DFT results

## Cs1 Rb1 Se1 in P4/nmm, No. 129
HSE06 results
computed E_g: 2.7 eV

## Pb1 S4 Zn3 in I-42m, No. 121
r2SCAN results
harmonic mean of the directional hole effective masses: 0.996 m0
maximum zone-centre phonon frequency ω_max of the modelled cell: 309.8 cm⁻¹

## kesterite-type CZSiS
r2SCAN results
remark: without LO-TO splitting
highest phonon wavenumber at q = 0 (without LO–TO splitting): 487 cm⁻¹

## In1 Ni2 Pd1 Sb1 in P3m1, No. 156, under 5 GPa pressure
PBEsol results
lowest optical-branch frequency at the BZ center (negative for an imaginary mode): 93.46 cm⁻¹